Simulation summary

compound & space group & system & functional & remark & result \\
\hline
La2Ni2O5 & C2/c & Au substituting for Ni (6-fold site), 1 in 8 & DFT (r2SCAN) & doubtful & net μ$_{spin}$ per cell 5 Bohr magnetons \\
K$_4$In$_4$AsP$_3$ & P1, #1 & - & hybrid DFT (HSE06) & - & As–neighbour distance averaged over the 3 closest atoms 2.733 Å \\